DFT results

| crystal | symmetry | system | functional | remark | result |
|---|---|---|---|---|---|
| Cs2CaCl2I2 | I4/mmm | (100) surface, 5.4 Å film | r2SCAN+D4 | - | calculated bandgap 4.78 eV |
| Ga4Pt4Ca3 | I-42m, tetragonal | neutral point defect V_Ca (site 1 of 2), 33-atom cell, μi = μi(pure element) | vdW-DF | doubtful: it includes the strain energy of another functional's geometry | defect formation enthalpy ΔHf 2.11 eV |
| Co3CuY2Ge4 | P-4m2, tetragonal | neutral point defect B_i, supercell of 30 atoms | PBEsol | doubtful | net magnetic moment of the simulation cell (spin only) 1.119 Bohr magnetons |
| AlAu2Pd3 | Cmmm, orthorhombic | (010) facet, slab thickness = 18.6 Å | r2SCAN | - | average nearest-neighbor distance 2.661 Å; slab thickness d between the centres of the outermost atoms 16.84 Å; smallest interatomic separation 2.594 Å |